Simulation summary

According to G0W0@r²SCAN + r²SCAN relaxation energies, the point defect $\mathrm{Na_{Si}}$ in 4H-carborundum (on the 2a site with 4 C neighbours at a mean 1.88 Å) (remark: an unsure finite-size correction; the host's gap may be too narrow; not converged with the cell's size; not checked against measurements) has a (2-/3-) level relative to the valence band maximum of 2.33 eV. At the r²SCAN with HSE06 band edges level, the point defect $\mathrm{F_{O}}$ in cuprite (red copper oxide) (remark: spin-orbit coupling matters here, and is left out; may be too deep; a charge may not be stable; the carriers probably lie mostly on the host's atoms; this method missed its lab check) shows a (+/0) level relative to the valence band maximum of 0.03 eV and a (+/0) level's depth below the conduction band minimum of 2.00 eV. According to r2SCAN meta-GGA, P on O's site in alpha-quartz SiO2 in P3221 (in its lowest form at each charge) (remark: not checked against measurements) has a (0/-) level relative to the valence band maximum of 4.07 eV, a linear pressure coefficient of ε(0/-1) − E$_{VBM}$ of 27 meV/GPa and a pressure coefficient of the depth of the (0/-1) charge transition level below the conduction band edge of 66 meV/GPa. According to r2SCAN meta-GGA, the point defect $\mathrm{Ru_{Al}}$ in alpha-aluminum(III) oxide (net spin 2 μB at charge +1 and 1 μB at charge 0) (remark: this method missed its lab check) has a (+/0) level relative to the valence band maximum of 2.17 eV and a (+/0) level's depth below the conduction band minimum of 4.98 eV. According to dielectric-dependent range-separated hybrid r²SCAN, interstitial vanadium inside the layer in free-standing monolayer 2H-WSe2 (remark: the same atoms are lower as another defect; such values missed their lab check) has a (+/0) level relative to the valence band maximum of 1.33 eV, a (+/0) level's depth below the conduction band minimum of 1.25 eV, a (+1/0) charge transition level relative to the vacuum level of -4.44 eV, a (0/-) level relative to the valence band maximum of 2.32 eV, a (0/-) level's depth below the conduction band minimum of 0.26 eV and a (0/-1) charge transition level relative to the vacuum level of -3.45 eV. At the HISS level, a nearest-neighbor $\mathrm{V_{Si}}$–$\mathrm{Ga_{Si}}$ pair in zincblende GeSi (an ordered alloy, net spin 1 μB at charge 0 and 0 μB at charge -1) (remark: the same atoms are lower as another defect; the spin is unsure; may be a broken-symmetry spin state; this method missed its lab check) shows a (0/-) level relative to the valence band maximum of 0.43 eV and a (0/-) level's depth below the conduction band minimum of 0.92 eV. According to r²SCAN+rVV10 + spin-orbit coupling, Br adatom on a freestanding h-BN monolayer (remark: such values missed their lab check) has a (+/0) level relative to the valence band maximum of -0.94 eV, a (+1/0) charge transition level relative to the vacuum level of -6.98 eV, a (0/-) level relative to the valence band maximum of 2.06 eV and a (0/-1) charge transition level relative to the vacuum level of -3.98 eV. According to r²SCAN+rVV10, Se-substitutional Hf in freestanding ML 1T-HfSe$_{2}$ (remark: the same atoms are lower as another defect; such values missed their lab check) has a (+/0) level relative to the valence band maximum of 0.65 eV, a (+/0) level's depth below the conduction band minimum of 0.30 eV, a (+1/0) charge transition level relative to the vacuum level of -5.24 eV, a (0/-) level relative to the valence band maximum of 1.06 eV, a (0/-) level's depth below the conduction band minimum of -0.10 eV and a (0/-1) charge transition level relative to the vacuum level of -4.84 eV. According to HSE06 hybrid DFT, a nearest-neighbor $\mathrm{F_{i}}$–$\mathrm{Te_{Si}}$ pair in c-elemental silicon (in its lowest form at each charge) (remark: one charge would lose its carrier to a band) has a (+/0) level relative to the valence band maximum of 1.15 eV, a linear pressure coefficient of ε(+1/0) − E$_{VBM}$ of -12 meV/GPa and a pressure coefficient of the depth of the (+1/0) charge transition level below the conduction band edge of -6 meV/GPa. At the G0W0@r²SCAN + r²SCAN relaxation energies level, Ag on Hf's site in HfO2 in Pca21 (remark: less sure for a partly filled d or f shell; the carriers may be the host's own; a charge may not be stable; the host's gap may be too narrow; a doubtful quasiparticle; not converged with the cell's size; not checked against measurements) shows a (+/0) level relative to the valence band maximum of 0.68 eV. At the G0W0@r²SCAN + r²SCAN relaxation energies level, the point defect $\mathrm{N_{O}}$ in ceria (ceric oxide) (remark: r2SCAN misplaces the host's 4f levels; an unsure finite-size correction; the host's gap may be too narrow; not converged with the cell's size; not checked against measurements) shows a (5+/4+) level relative to the valence band maximum of 1.12 eV. According to r2SCAN meta-GGA, the point defect $\mathrm{Ge_{N}}$ in β-trisilicon tetranitride in P6$_{3}$/m (on the N site with 3 Si neighbours at a mean 1.74 Å, net spin 0 μB at charge +3 and 1 μB at charge +2, in a metastable form at charge +2) (remark: it has rearranged away from the named sites; one charge is never the lowest (negative U); this method missed its lab check) has a (3+/2+) level relative to the valence band maximum of 0.40 eV and a (3+/2+) level's depth below the conduction band minimum of 4.59 eV.